DFT results

NaTlTiF6 [P312] / r2SCAN meta-GGA / F 2p electron count per atom (filled states): 5.6 / centroid of the occupied F 2p PDOS (E_VBM = 0): -2.80 eV